Calculated properties

ordered Sn0.2Si0.3Ge0.5 [Cm] was studied in PET-OMAD-S (machine-learned potential), where its average volume per atom equals 23.9 Å³ per atom. Al2NbS8Ta [C2] was studied in GGA-PBEsol, where its average volume per atom equals 24.6 Å³ per atom.